1. reaction Si(CH3)2(N(C(CH3)(NCH3))(CH3))* → Si(CH3)(N(C(CH3)(NCH3))(CH3))* + CH3* on Ir(111): rev-vdW-DF2 (remark: not checked against measurements) surface reaction energy ΔE, each adsorbate in its own cell -0.45 eV
2. solution-phase reaction HF + GeH(OH)₂(GeH₃) → GeH₄ + GeHF(OH)₂ (solvent: water), pure water as a continuum only, non-dissociated solutes at 1 mol/L: ωB97M-V/SMD//B3LYP-D4 (remark: checked against only a few measurements; the continuum hydrates HF too weakly) ΔrG(25 °C) -50.1 kJ mol⁻¹, electronic reaction energy -40.7 kJ mol⁻¹
3. a-InZnO (In:Zn = 1:5), Zn atom (bonded to 4 O; 2.98 Å from the defect) at interstitial H (charge +1; as a hydroxyl; nearest metals Zn at 2.4 Å, Zn at 2.5 Å, Zn at 2.6 Å, Zn at 2.6 Å and Zn at 2.7 Å): LAK on r2SCAN geometries (remark: such values missed their lab check; a learned potential made the glass; includes a lasting rearrangement of the glass) ⁶⁷Zn C_Q -14.3 MHz
4. H/Si(100)-(2×1) (1 ML, one H per dimer atom), C atom (in C5H3F6O2; bonded to H and 2 C) of reacted hexafluoroacetylacetone (enol) (turned into C5H3F6O2 (with H from the slab, on Si)), adsorbed at a surface density of 0.85 × 10¹⁴ per cm²: r2SCAN+rVV10 (remark: other products may be lower) C–H bond length 1.08 Å, smallest bond length d(C–C) 1.34 Å, length of the longest carbon–carbon bond 1.49 Å, z − z(top heavy atom of the adsorbate-free surface) 3.1 Å
5. theta-Al2O3 [C2/m], interstitial H, charge 0, spin 1/2, about Cs symmetry, nucleus: O with 4 Al at 1.82 to 2.00 Å, 2.25 Å from the atom with the most spin, mean of 2 alike: DFT-HSE06 (remark: this charge is never the stable one) ¹⁷O HFC principal value Aii (lowest in magnitude) -17.6 MHz, ¹⁷O A-tensor eigenvalue of intermediate magnitude -17.7 MHz, largest-magnitude principal value of the ¹⁷O hyperfine tensor -32.5 MHz, A_iso^core(¹⁷O) 3.42 MHz
6. OH adsorbed on 4H-SiC(0001), with one H on each top Si atom, coverage 1.02 per nm², intact: r2SCAN+rVV10 (remark: a self-trapped state could be lower; the gap nearly closes, so it's sensitive to the cell and method; at best metastable, as a reacted form is lower in r2SCAN+rVV10) shortest bond from adsorbate O to surface Si 1.88 Å, largest adsorption-induced change in O-H bond length -0.009 Å
7. monoclinic HfO₂, vanadium at the Hf position, M_tot = 1 μ_B at q = 0, M_tot = 2 μ_B at q = -1: DD-r2SCAN (remark: the host also self-traps holes; such values missed their lab check) vertical transition energy for radiative hole capture, initial charge state -1 1.56 eV, vertical optical ionization energy, hole to the valence band, initial charge state 0 3.90 eV
8. SiIN(C(CH₃)(NCH₃))(CH₃)* → Me-amd* + SiI* on the Co/Si-terminated CoSi(100) surface, Me-amd: N,N'-dimethylacetamidinate: optB88-vdW//rev-vdW-DF2 (remark: not checked against measurements; an adsorbate has partly split; close to its periodic image, so may depend on the cell's size) surface reaction energy ΔE, each adsorbate in its own cell -0.51 eV
9. a-SiO₂ (4.1 OH/nm²), reaction O-H* + Hf(NEtMe)4 → O-Hf(NEtMe)3* + HNEtMe (Hf(NEtMe)4 = tetrakis(ethylmethylamido)hafnium) at a full inhibitor layer of butylphosphonic acid (bound by BuPO3H2 + OH* → PC4H10O3* + H2O; 3.4 per nm²), less one molecule per cell,, lateral cell area 1.45 nm², under 10 Pa of gas: transition-state theory on r2SCAN+rVV10 (remark: not checked against measurements; an unconfirmed saddle; one patch of a glass that a learned potential made; the slab has a lower form; with estimated vibrations) log₁₀ of the Arrhenius prefactor for the surface reaction starting from the adsorbed state, in s⁻¹, at 250 °C 13.1, common logarithm of the forward reaction rate coefficient (per second, from the adsorbed state) at 250 °C 4.8
10. C [Fd3̄m], point defect Tiᵢ, neutral defects at 1e20 cm⁻³: HSE06 (partly with r2SCAN force constants) + T-matrix and Boltzmann transport (remark: the same calculation in r2SCAN missed its lab check; from a small supercell, whose images affect the defect strongly) phonon heat conductivity at a temperature of 200 K 1080 W m-1 K-1, phonon heat conductivity at a temperature of 400 K 420 W m-1 K-1, phonon heat conductivity at a temperature of 600 K 343 W m-1 K-1
11. Ru substituting for one Al atom at a depth of 5.8 Å in Al-terminated RuAl(100): BEEF-vdW on rescaled rev-vdW-DF2 geometries (remark: the same calculation in rev-vdW-DF2 missed its lab check on pure metals; magnetic, but relaxed without spin) Ru-for-Al substitution energy vs. solid ruthenium and aluminum 2.29 eV
12. fcc Ir(111) / 1 atomic plane of bcc Mo(110) / fcc Ir(111) junction, written from the bottom layer up, lattice-matched with 15:14:15 surface cells, strains up to 1.4%, close-packed rows misoriented by 11° at the lower interface and 11° at the upper, upper lead a twin of the lower: LAK + Landauer transport (remark: the same calculation in r2SCAN missed its lab check on sharp joins of pure metals; an idealized interface; a layer is distorted or partly rebuilt) areal resistance 0.941 fΩ m², mean reflection coefficient for electrons 63.5 %, conductance per area from the Landauer formula 0.6750 ×10¹⁵ S/m²
13. LaIrP (lanthanum iridium phosphide) [I4₁md], r2SCAN-optimized geometry: HSE06 + Boltzmann transport with a constant mean free path (remark: not checked against measurements) Δρ⊥/ρ0 (orbital, averaged over three axes, Bλ = 100 T·nm) 1.9 %, Δρ⊥/ρ0 (orbital, averaged over three axes, Bλ = 1000 T·nm) 44 %, three-axis-averaged longitudinal orbital magnetoresistance at Bλ = 100 T·nm 0.51 %, three-axis-averaged longitudinal orbital magnetoresistance at Bλ = 1000 T·nm 9.8 %
14. bare TiN(100) versus amorphous Si3N4 with 4.3 NH2 and 4.3 NH per nm², initial uptake of tricarbonyl(trimethylenemethane)ruthenium after the inhibitor bis(dimethylamino)dimethylsilane (100 Pa; a full layer wherever it stays), precursor at 10 Pa: transition-state theory on optB88-vdW//r2SCAN+rVV10 (no better than guessing on published processes) (remark: r2SCAN+rVV10 missed its lab check on sticking probabilities; first steps on ideal surfaces, not a film's selectivity; one patch of a glass that a learned potential made; the limits are for a further step that takes 1 s or no time; the slab has a lower form; this approach missed its lab check on selectivity; uptake on TiN(100) may be too low) lower limit of log10(uptake rate on TiN(100) / uptake rate on Si₃N₄) at 150 °C -12.8, lower limit of log10(uptake rate on TiN(100) / uptake rate on Si₃N₄) at 250 °C -12.1, lower limit of log10(uptake rate on TiN(100) / uptake rate on Si₃N₄) at 350 °C -0.8, upper limit of log10 of the uptake rate on TiN(100) over that on Si₃N₄ at 150 °C 5.0, upper limit of log10 of the uptake rate on TiN(100) over that on Si₃N₄ at 250 °C 5.5, upper limit of log10 of the uptake rate on TiN(100) over that on Si₃N₄ at 350 °C 9.0
15. short-circuited Mo(110)/Hf₀.₅Zr₀.₅O₂(001)/Mo(110) capacitor with a polar Pca2_1 film, 8 cation planes thick, ordered alloy, bcc Mo strained to fit the film, abrupt single-domain model, polarization counted from cubic fluorite, with 1/6 O removed for each outermost cation at its top interface, polarized away from the top interface: TASK on r2SCAN+rVV10 geometries (remark: not checked against measurements) electric field across the film thickness (negative when opposing the polarisation) -1.5 MV/cm
16. reaction Al(CH3CH(CH2)CH3)2(iPr-amd)* → Al(CH3CH(CH2)CH3)2* + iPr-amd* on Al/Ni-terminated NiAl(110), iPr-amd: N,N'-diisopropylacetamidinate: optB88-vdW//rev-vdW-DF2 (remark: this method puts whole depositions too far uphill) surface reaction energy ΔE, each adsorbate in its own cell -0.19 eV
17. a-InGaZnO₄ (6.9 OH/nm²), Cl atom (bonded to Zn; accepting 2 H bonds from O) of intact adsorbed ZnCl2, adsorbed at a surface density of 0.86 × 10¹⁴ per cm²: HSE06 ΔSCF on r2SCAN+rVV10 geometries (remark: not checked against measurements; one small patch, and a learned potential made the glass; the surface is metastable, as it has a lower form; a bond of the surface opens) Cl 2p3/2 XPS chemical shift referenced to the Cl atom bonded to Zn in the free ZnCl₂ molecule -2.34 eV
18. the reaction SiH4* → SiH3* + H* on Mo(110) precovered with 1.7 (CH3)3CN per nm², 1.75 nm² cell: optB88-vdW//rev-vdW-DF2 (remark: the same calculation in rev-vdW-DF2 missed its lab check on clean surfaces' barriers; an adsorbed state may be short-lived; it may split as it lands; no saddle was found on the path) Ea along the proposed path (from the adsorbed reactant) 0.00 eV
19. bare W(110), ordered monolayer of the thiol C12H10S (R-SH → RS* + ½ H2, R = biphenyl-4-yl), 4.04 molecules per nm², 2 per cell: rev-vdW-DF2 average number of bonds to the surface 3.5 per molecule, mean d(S_mol–W_surf) 2.59 Å
20. amorphous In-Ga-Zn-O (In:Ga:Zn = 1:1:4), Zn atom (bonded to 5 O at 1.97 to 2.36 Å), non-defective cell, melt-quench realization 4: r2SCAN with semicore states (remark: such values missed their lab check; a learned potential made the glass) ⁶⁷Zn C_Q 27.3 MHz
21. Ru_Mo–V_S complex in free-standing monolayer 2H-MoS₂: rev-vdW-DF2 charge state with the lowest formation energy at midgap EF 0.00 e
22. H at an interstitial site in amorphous In-Ga-Zn oxide (In:Ga:Zn = 2:1:1 at. ratio), EF at CBM, ½H₂ as reference state, 171-atom structure no. 8: HSE06 (relaxed in HSE06) (remark: a learned potential made the glass; the activation energy is too high, to judge by measurements) formation plus migration energy for long-range diffusion, from the lowest-energy site, charge state +1 0.16 eV
23. amorphous Si₃N₄, surface groups: 4.3 NH₂/nm² + 4.3 NH/nm², reaction N-H* + AsH3 → N-AsH2* + H2, 1.16 nm² supercell: r2SCAN+rVV10 (remark: this method missed its lab check on barriers; its edge-sharing tetrahedra may be unusually reactive; one patch of a glass that a learned potential made; the saddle covers only part of the step; the slab has a lower form) ETS − EIS, with the adsorbed state as initial state (IS) 2.36 eV, apparent activation energy relative to the separated reactants 1.96 eV
24. amorphous In-Ga-Zn-O (In:Ga:Zn = 4:2:3), O atom (bonded to 2 In and 1 Ga at 1.84 to 2.23 Å), non-defective cell, melt-quench realization 2: HSE06 on r2SCAN geometries (remark: such values missed their lab check; a learned potential made the glass; the sign means little, as η is near 1) ¹⁷O QCC (C_Q) 4.77 MHz